| Formula | Space group | Method | Result |
|---|---|---|---|
| Cr2Zr | Cmcm | r2SCAN | elastic constant C11 169 GPa; elastic constant C12 48.0 GPa; elastic constant C13 27.7 GPa; elastic constant C22 138 GPa; elastic constant C23 65.5 GPa; elastic constant C33 142 GPa |
| FeNi2 | Cm | r2SCAN | minimum Fe–Ni interatomic distance 2.46 Å; NN Ni–Ni separation 2.46 Å |
| AsLa5Sn2 | I4/mcm | r2SCAN | rigidity modulus 20.6 GPa; modulus of elasticity in tension 53.5 GPa; Poisson's ratio ν 0.30; calculated density 6.65 g/cm³; bulk modulus 43.5 GPa; universal anisotropy index A^U 0.56 |
| NbS2V | Pnma | HSE06 | computed VBM–CBM gap 0.00 eV |
| AsGaSSi | P3m1 | HSE06 | computed E_g^dir 2.13 eV; computed E_gap with SO coupling 1.77 eV |
| Br6NpRbTl | P-31c | r2SCAN+U | average Bader volume per Rb atom 29.8 Å^3; average Bader volume per Tl atom 34.9 Å^3; average Bader volume per Np atom 19.6 Å^3; average Bader volume per Br atom 42.7 Å^3 |
| BGa2Mg3Rh3 | P-62m | r2SCAN | reflectance at a wavelength of 450 nm 50 %; reflectance at a wavelength of 550 nm 51 %; reflectance at a wavelength of 633 nm 52 %; reflectance at a wavelength of 650 nm 53 % |
| C2OS3Y6 | C2/m | r2SCAN | V/N 18.4 Å³ per atom |